Computed values

Task: estimate the LDA result for RuMnW₂ in Fm-3m.
Answer: DOS within ~0.2 eV of EF 1.527 states/eV per atom, spin polarisation in the vicinity of the Fermi level 40.52 % and maximum spin magnetic moment on a single atom 0.900 Bohr magnetons

Q: What does r2SCAN give for Co₄RhHf in F-43m (on the lattice of NbRhCo4)?
A: The DOS within ~0.2 eV of EF is 0.860 states/eV per atom, the spin polarisation in the vicinity of the Fermi level is -55.90 % and the maximum spin magnetic moment on a single atom is 1.801 Bohr magnetons.

Task: estimate the vdW-DF-cx result for ReMoV₂ in F-43m.
Answer: DOS within ~0.2 eV of EF 0.493 states/eV per atom and average electron speed at the Fermi level 5.679 10⁵ m/s

Task: estimate the SCAN result for InAg₂Ta in F-43m.
Answer: DOS within ~0.2 eV of EF 0.609 states/eV per atom and average electron speed at the Fermi level 3.499 10⁵ m/s

Q: What does rev-vdW-DF2 give for Si₄C₃Ge in Pmm2 (+1% biaxial strain in the (001) plane)?
A: The DOS within ~0.2 eV of EF is 0.102 states/eV per atom and the half-trace of the in-plane stress tensor (compression negative) is 2.935 GPa.

Task: estimate the r2SCAN result for PtRhIrTi in Pmmm (-3% uniaxial strain along [100]).
Answer: DOS within ~0.2 eV of EF 0.432 states/eV per atom, average electron speed at the Fermi level 5.816 10⁵ m/s, strain energy 12.64 meV per atom and longitudinal stress in uniaxial tension (+) or compression (−) -9.397 GPa

Task: estimate the LDA result for TiS in P-62m.
Answer: DOS within ~0.2 eV of EF 0.570 states/eV per atom

Q: What does HLE17 give for Al5N2P2As in R3m (-3% uniaxial strain along [1-100], other dimensions held)?
A: The DOS within ~0.2 eV of EF is 0.024 states/eV per atom.

Task: estimate the r²SCAN+SOC result for GaPtZr in P6₃/mmc (+0.75% uniaxial strain along [11-20]).
Answer: DOS within ~0.2 eV of EF 0.551 states/eV per atom, strain energy 0.671 meV per atom and longitudinal stress in uniaxial tension (+) or compression (−) 1.604 GPa

Task: estimate the TPSS result for HfPd5Zn in P4/mmm (on the lattice of NbPd5Zn).
Answer: DOS within ~0.2 eV of EF 0.515 states/eV per atom

Q: What does r2SCAN give for Pt₂TiSe₆ in P-3m1 (at 2 GPa)?
A: The DOS within ~0.2 eV of EF is 0.226 states/eV per atom.

Task: estimate the LDA result for Zn₂AuAgZr₂ in P-6m2 (at 7.5 GPa).
Answer: DOS within ~0.2 eV of EF 0.521 states/eV per atom

Task: estimate the optB88-vdW result for Mg2AuIn in P4/mmm.
Answer: DOS within ~0.2 eV of EF 0.325 states/eV per atom and average electron speed at the Fermi level 12.34 10⁵ m/s

Q: What does SOGGA give for NiAs-type IrSn in P63/mmc (+1.5% biaxial strain in the (11-20) plane)?
A: The DOS within ~0.2 eV of EF is 0.382 states/eV per atom, the average electron speed at the Fermi level is 7.960 10⁵ m/s, the strain energy is 4.987 meV per atom and the half-trace of the in-plane stress tensor (compression negative) is 2.654 GPa.

Task: estimate the LDA result for LuCo3B2 in P6/mmm.
Answer: DOS within ~0.2 eV of EF 0.539 states/eV per atom

Q: What does AM05 give for MoTaSi in Cmcm?
A: The DOS within ~0.2 eV of EF is 0.503 states/eV per atom.